First-principles data

At the harmonic transition-state theory on rev-vdW-DF2 level, the reaction Al(N(CH3)2)2(EtCp)* → Al(N(CH3)2)(EtCp)* + N(CH3)2* on Al/Ni-terminated NiAl(110) (remark: this method missed its lab check on barriers) shows a 200 °C forward rate constant, log10(k/s⁻¹) of 6.9, a 300 °C forward rate constant, log10(k/s⁻¹) of 8.1, a 400 °C forward rate constant, log10(k/s⁻¹) of 8.9, a lg(k_rev/s⁻¹) at 300 °C, site-normalised, unit coverages of 7.4 and a reactive sticking coefficient at 300 °C (log10) of 0.0.
According to harmonic transition-state theory on optB88-vdW//rev-vdW-DF2, the reaction Ti(CH3CH(CH3)O)4(NH)* → Ti(CH3CH(CH3)O)4* + NH* on N/Ti-terminated TiN(100) (remark: the same calculation in rev-vdW-DF2 missed its lab check on barriers; the barrier may be too low, as DFT didn't follow the whole path) has a 200 °C forward rate constant, log10(k/s⁻¹) of -5.4, a 300 °C forward rate constant, log10(k/s⁻¹) of -2.3, a 400 °C forward rate constant, log10(k/s⁻¹) of -0.1 and a lg(k_rev/s⁻¹) at 300 °C, site-normalised, unit coverages of 2.8.
At the harmonic transition-state theory on optB88-vdW//rev-vdW-DF2 level, the reaction Rh(acac)* + O* → Rh(CH3C(O)CHC(CH2)O)* + OH* on Rh(111) (acac: acetylacetonate) (remark: the same calculation in rev-vdW-DF2 missed its lab check on barriers; the barrier may be too low, as DFT didn't follow the whole path) shows a log₁₀(k1/s⁻¹), forward step, per site with θ = 1 for each adsorbed reactant, T = 200 °C of 1.7, a log₁₀(k1/s⁻¹), forward step, per site with θ = 1 for each adsorbed reactant, T = 300 °C of 3.4, a log₁₀(k1/s⁻¹), forward step, per site with θ = 1 for each adsorbed reactant, T = 400 °C of 4.7 and a lg(k_rev/s⁻¹) at 300 °C, site-normalised, unit coverages of 2.3.
At the harmonic transition-state theory on r2SCAN+rVV10//rev-vdW-DF2 level, the reaction Al(CH3)2(Cp)* → Al(CH3)2* + (Cp)* on Al-terminated θ-CuAl2(001) (remark: the same calculation in rev-vdW-DF2 missed its lab check on barriers; DFT didn't follow the whole path) shows a 200 °C forward rate constant, log10(k/s⁻¹) of 10.0, a 300 °C forward rate constant, log10(k/s⁻¹) of 10.5, a 400 °C forward rate constant, log10(k/s⁻¹) of 10.8, a lg(k_rev/s⁻¹) at 300 °C, site-normalised, unit coverages of 7.4 and a reactive sticking coefficient at 300 °C (log10) of 0.0.
According to harmonic transition-state theory on optB88-vdW//rev-vdW-DF2, the reaction AlClI3* → AlClI2* + I* on Al/Rh-terminated RhAl(110) (remark: the same calculation in rev-vdW-DF2 missed its lab check on barriers; the saddle is mainly another motion than the bond's breaking; further bonds break past the saddle) has a 200 °C forward rate constant, log10(k/s⁻¹) of 11.0, a 300 °C forward rate constant, log10(k/s⁻¹) of 11.2 and a 400 °C forward rate constant, log10(k/s⁻¹) of 11.4.
At the harmonic transition-state theory on rev-vdW-DF2 level, the dissociation of adsorbed SiH2Cl into adsorbed SiH2 and Cl on Ir(111) (remark: this method missed its lab check on barriers; further bonds break past the saddle) shows a 200 °C forward rate constant, log10(k/s⁻¹) of 9.1, a 300 °C forward rate constant, log10(k/s⁻¹) of 9.8, a 400 °C forward rate constant, log10(k/s⁻¹) of 10.2 and a lg(k_rev/s⁻¹) at 300 °C, site-normalised, unit coverages of 7.3.
According to harmonic transition-state theory on optB88-vdW//rev-vdW-DF2, the reaction SiC* → C* + Si* on Si-terminated TaSi2(10-12) (remark: the same calculation in rev-vdW-DF2 missed its lab check on barriers; the saddle has no imaginary mode on a rigid slab; the surface itself rearranges) has a 200 °C forward rate constant, log10(k/s⁻¹) of 0.7, a 300 °C forward rate constant, log10(k/s⁻¹) of 2.8 and a 400 °C forward rate constant, log10(k/s⁻¹) of 4.4.
At the harmonic transition-state theory on r2SCAN+rVV10//rev-vdW-DF2 level, the reaction Ni(dmap)* → Ni(CH3N(CH3)CH2C(CH3)O)* + H* on Ni(111) (dmap: 1-dimethylamino-2-propoxide) (remark: the same calculation in rev-vdW-DF2 missed its lab check on barriers) shows a 200 °C forward rate constant, log10(k/s⁻¹) of 4.4, a 300 °C forward rate constant, log10(k/s⁻¹) of 6.0, a 400 °C forward rate constant, log10(k/s⁻¹) of 7.2 and a lg(k_rev/s⁻¹) at 300 °C, site-normalised, unit coverages of 6.7.
At the harmonic transition-state theory on rev-vdW-DF2 level, SiH3Cl_ad → SiH3_ad + Cl_ad on TiSi2(021) (C49 phase, Si termination, axes b > c > a) (remark: this method missed its lab check on barriers; further bonds break past the saddle) shows a 200 °C forward rate constant, log10(k/s⁻¹) of 11.9, a 300 °C forward rate constant, log10(k/s⁻¹) of 11.9, a 400 °C forward rate constant, log10(k/s⁻¹) of 11.9, a lg(k_rev/s⁻¹) at 300 °C, site-normalised, unit coverages of 1.3 and a reactive sticking coefficient at 300 °C (log10) of -0.9.
According to harmonic transition-state theory on optB88-vdW//rev-vdW-DF2, the dissociation of adsorbed AlHBr2 into adsorbed AlHBr and Br on Mo(110) (remark: the same calculation in rev-vdW-DF2 missed its lab check on barriers; the saddle is mainly another motion than the bond's breaking) has a 200 °C forward rate constant, log10(k/s⁻¹) of 11.9, a 300 °C forward rate constant, log10(k/s⁻¹) of 11.9, a 400 °C forward rate constant, log10(k/s⁻¹) of 12.0 and a reactive sticking coefficient at 300 °C (log10) of 0.0.
At the harmonic transition-state theory on RPBE//rev-vdW-DF2 level, the reaction cyclo[C(CH2CH3)(SiCl2)CHCHCHCH]* → cyclo[C(CH2CH3)(SiCl)CHCHCHCH]* + Cl* on Si-terminated NiSi2(111) shows a 200 °C forward rate constant, log10(k/s⁻¹) of 3.4, a 300 °C forward rate constant, log10(k/s⁻¹) of 5.1, a 400 °C forward rate constant, log10(k/s⁻¹) of 6.2 and a lg(k_rev/s⁻¹) at 300 °C, site-normalised, unit coverages of 0.2.
At the harmonic transition-state theory on RPBE//rev-vdW-DF2 level, dissociation of adsorbed Al(C2H5)Br2 into adsorbed Al(C2H5)Br and an adsorbed Br atom on Al-terminated γ-TiAl(110) shows a 200 °C forward rate constant, log10(k/s⁻¹) of 11.5, a 300 °C forward rate constant, log10(k/s⁻¹) of 11.7, a 400 °C forward rate constant, log10(k/s⁻¹) of 11.8, a lg(k_rev/s⁻¹) at 300 °C, site-normalised, unit coverages of 11.2 and a reactive sticking coefficient at 300 °C (log10) of 0.0.